TaTiS4 in C2/m by r²SCAN+rVV10 → E_form -1.37 eV/atom
NiBiLi4O6 in C2 by r²SCAN+U → E_form -1.66 eV/atom